ZrTiVN3 (P3m1), Hf substituting for Zr, 1 in 4
functional: DFT (PBEsol)
remark: doubtful: the cells may differ in a second way, such as a distortion that only some of them made, so their differences needn't come from the stated change
substitution energy E_sub: -0.2 eV

UOs2Si2 (Fmmm), As substituting for Si, 1 in 16
functional: DFT (PBEsol)
substitution energy E_sub: 0.8 eV